Calculated properties

SnGeO₄(100) (P4̄2₁m, No. 113) (6.9 Å thick film) was studied in DFT (PBEsol), where its specific surface energy equals 1.1 J m-2.
The (110) face of tantalum niobium carbide (TaNbC₂) (P4/mmm, No. 123) (6.7 Å thick film) was studied in RPBE (remark: doubtful: it includes the strain energy of another functional's geometry), where its specific surface energy equals 1.3 J m-2.
The (100) face of gallium aluminum arsenide (GaAlAs₂) (Pmn2₁, No. 31) (6.0 Å thick film) was studied in SevenNet-l3i5 (machine-learned potential), where its specific surface energy equals 0.6 J m-2.
Pd₂Ir₂GeSi(112̄0) (P3m1, No. 156) (8.2 Å thick film) was studied in DFT-LDA (remark: doubtful: it includes the strain energy of another functional's geometry), where its specific surface energy equals 2.1 J m-2.
Within r2SCAN meta-GGA, the (010) face of indium gallium aluminum phosphide (In₃GaAlP₅) (Imm2, No. 44) (8.1 Å thick film) (remark: doubtful: it includes the strain energy of another functional's geometry) is found to have a specific surface energy of 0.8 J m-2.
FeB-type LaSi(010) (Pnma, No. 62) (5.9 Å thick film) was studied in DFT (PBEsol), where its specific surface energy equals 1.1 J m-2.
Ag₂KAsO₄(100) (I4̄2m, No. 121) (14.7 Å thick film) was studied in DFT (PBEsol), where its specific surface energy equals 0.3 J m-2.
The (110) face of TiCu intermetallic (P4/mmm, No. 123) (9.3 Å thick film) was studied in DFT (PBEsol) (remark: doubtful: it includes the strain energy of another functional's geometry), where its specific surface energy equals 2.0 J m-2.
As measured, Cr (bcc, Im-3m) has a mean surface energy of 2.2 J/m². The (110) surface of Cr (Im-3m) (22.1 Å film) was studied in DFT (PBE) (remark: doubtful), where its specific surface energy equals 3.2 J m-2.
In experiments on TaC (phase not stated), the mean surface energy is 1.29 J/m² (1373 K). Within DFT-LDA, the (110) face of tantalum carbide (TaC) (F4̄3m, No. 216) (6.7 Å thick film) is found to have a specific surface energy of 2.5 J m-2.
Ge₂SiC(112̄0) (P3m1, No. 156) (7.2 Å thick film) was studied in PBE+D3(BJ) (remark: doubtful: it includes the strain energy of another functional's geometry), where its specific surface energy equals 0.9 J m-2.
L12 PdFe₃(111) (4.3 Å thick film) was studied in DFT (PBE), where its specific surface energy equals 1.8 J m-2.
Within DFT (PBEsol), the (110) face of PtAu intermetallic (P4/mmm, No. 123) (12.1 Å thick film) (remark: doubtful: it includes the strain energy of another functional's geometry) is found to have a specific surface energy of 1.8 J m-2.
The (11-20) surface of MoIr (P-6m2) (6.9 Å film) was studied in MACE-MPA-0 (machine-learned potential), where its specific surface energy equals 3.0 J m-2.
The (100) face of lithium silver chloride (LiAg₃Cl₄) (C2/m, No. 12) (19.1 Å thick film) was studied in DFT (PBE), where its specific surface energy equals 0.2 J m-2.
The (010) face of titanium silicide (TiSi) (Cmmm, No. 65) (6.3 Å thick film) was studied in PW91 (remark: doubtful: it includes the strain energy of another functional's geometry), where its specific surface energy equals 1.1 J m-2.
Within DFT (PBE), the (110) surface of Cs2NiO2 (I4/mmm) (12.3 Å film) (remark: doubtful: it includes the strain energy of another functional's geometry) is found to have a specific surface energy of 0.1 J m-2.
Ruddlesden-Popper PbBa₂O₄(001) (I4/mmm, No. 139) (20.1 Å thick film) was studied in SevenNet-l3i5+D3(BJ) (machine-learned potential), where its specific surface energy equals 0.7 J m-2.
Within DFT-LDA, NiPdGeSi(010) (Pmc2₁, No. 26) (17.7 Å thick film) is found to have a specific surface energy of 1.9 J m-2.
The (110) face of FeCo₂Ni₂ intermetallic (I4/mmm, No. 139) (3.5 Å thick film) was studied in DFT (PBE), where its specific surface energy equals 2.3 J m-2.
The (110) face of magnesium zinc oxide (Mg₃ZnO₄) (P4/mmm, No. 123) (8.5 Å thick film) was studied in PBE+D3(BJ) (remark: doubtful: it includes the strain energy of another functional's geometry), where its specific surface energy equals 1.4 J m-2.
Within RPBE, cubic LiI(110) (6.3 Å thick film) (remark: doubtful: it includes the strain energy of another functional's geometry) is found to have a specific surface energy of 0.2 J m-2.
Within r2SCAN+rVV10, the (101̄0) face of tungsten nitride (WN) (P6₃mc, No. 186) (5.0 Å thick film) (remark: doubtful: it includes the strain energy of another functional's geometry) is found to have a specific surface energy of 1.4 J m-2.
wurtzite AlAs(101̄0) (10.5 Å thick film) was studied in rSCAN (remark: doubtful: it includes the strain energy of another functional's geometry), where its specific surface energy equals 0.7 J m-2.
Within PET-OMat-S (machine-learned potential), the (010) surface of Fe3Co2 (Fmmm) (7.9 Å film) is found to have a specific surface energy of 2.4 J m-2.
The (100) surface of CaNiZnP2 (I-4m2) (7.7 Å film) was studied in PET-OMat-S (machine-learned potential), where its specific surface energy equals 0.7 J m-2.
The (010) face of hafnium zirconium titanium oxide (Hf₂ZrTiO₈) (Cmm2, No. 35) (6.8 Å thick film) was studied in SevenNet-0 (machine-learned potential), where its specific surface energy equals 0.6 J m-2.
Within DFT (PBE), the (11-20) surface of GeSiCSn (R3m) (3.8 Å film) is found to have a specific surface energy of 0.8 J m-2.
Within RPBE, GeSiO₄(001) (P2₁/c, No. 14) (9.4 Å thick film) (remark: doubtful: it includes the strain energy of another functional's geometry) is found to have a specific surface energy of 1.0 J m-2.
The (112̄0) face of bismuth antimonide (BiSb) (R3m, No. 160) (6.7 Å thick film) was studied in DFT (PBE), where its specific surface energy equals 0.4 J m-2.
Within PET-OMAD-S (machine-learned potential), the (112̄0) face of barium silver arsenide (BaAgAs) (P6₃/mmc, No. 194) (9.1 Å thick film) is found to have a specific surface energy of 0.7 J m-2.
As measured, Ag (Fm-3m) has a mean surface energy of 1.14 J/m² (crystal-vapor). Within DFT (PBE), the (111) surface of Ag (Fm-3m) (7.0 Å film) (remark: doubtful: it includes the strain energy of another functional's geometry) is found to have a specific surface energy of 0.7 J m-2.